[r²SCAN] tetragonal Sr2MgPd4Ga3 (space group P-4m2): Pd–Ga nearest-neighbor distance = 2.53 Å, Mg–Pd nearest-neighbor distance = 2.64 Å, Sr–Pd nearest-neighbor distance = 3.33 Å
[r²SCAN] tetragonal Ca2AgAu4Ga3 (space group P-4m2): Au–Ga nearest-neighbor distance = 2.48 Å, Ag–Au nearest-neighbor distance = 2.72 Å, Ca–Au nearest-neighbor distance = 3.26 Å
[r²SCAN] rhombohedral Ba2CePoO6 (space group R-3): Ce–O nearest-neighbor distance = 2.24 Å, Po–O nearest-neighbor distance = 2.24 Å, Ba–O nearest-neighbor distance = 2.71 Å
[r²SCAN] orthorhombic La4Cu3Zn (space group Pmm2): Cu–Cu nearest-neighbor distance = 2.48 Å, Cu–Zn nearest-neighbor distance = 2.50 Å, La–Cu nearest-neighbor distance = 2.85 Å
[r²SCAN] hexagonal Zr3Ti3Ga2Si (space group P-62m): Ti–Si nearest-neighbor distance = 2.57 Å, Ti–Ga nearest-neighbor distance = 2.74 Å, Zr–Si nearest-neighbor distance = 2.86 Å
[r²SCAN] hexagonal Tm2Zn17 (space group P63/mmc): Zn–Zn nearest-neighbor distance = 2.50 Å, Tm–Zn nearest-neighbor distance = 3.01 Å
[r²SCAN] cubic CeCd3 (space group Fm-3m): Cd–Cd nearest-neighbor distance = 3.16 Å, Ce–Cd nearest-neighbor distance = 3.16 Å
[r²SCAN] YbCuGa3 (space group C2/m): Cu–Ga nearest-neighbor distance = 2.34 Å, Yb–Ga nearest-neighbor distance = 3.08 Å
[r2SCAN+rVV10] orthorhombic AgBiNpS4 (space group Imma): Ag–S nearest-neighbor distance = 2.57 Å, Np–S nearest-neighbor distance = 2.67 Å, Bi–S nearest-neighbor distance = 2.81 Å
[r²SCAN] tetragonal Sc5PdZn4 (space group P4/mmm): Sc–Pd nearest-neighbor distance = 2.85 Å, Sc–Zn nearest-neighbor distance = 2.87 Å
[r2SCAN+rVV10] hexagonal Gd6FeBi2 (space group P-62m): Gd–Fe nearest-neighbor distance = 2.89 Å, Gd–Bi nearest-neighbor distance = 3.28 Å
[r²SCAN] hexagonal Lu5Sn3 (space group P63/mcm): Lu–Sn nearest-neighbor distance = 3.00 Å
[r2SCAN+rVV10] triclinic CsHI6 (space group P-1): H–I nearest-neighbor distance = 1.91 Å, I–I nearest-neighbor distance = 2.84 Å, Cs–I nearest-neighbor distance = 3.85 Å
[r²SCAN] tetragonal Pd9Pt2Ag (space group P4/mmm): Pd–Pd nearest-neighbor distance = 2.76 Å, Pd–Pt nearest-neighbor distance = 2.76 Å, Pd–Ag nearest-neighbor distance = 2.77 Å
[r²SCAN] Zr2Be2Cd (space group Cmmm): Be–Be nearest-neighbor distance = 2.10 Å, Be–Cd nearest-neighbor distance = 2.55 Å, Zr–Be nearest-neighbor distance = 2.69 Å
[r²SCAN] Y2MoAl3 (space group R-3m): Mo–Al nearest-neighbor distance = 2.76 Å, Y–Al nearest-neighbor distance = 3.18 Å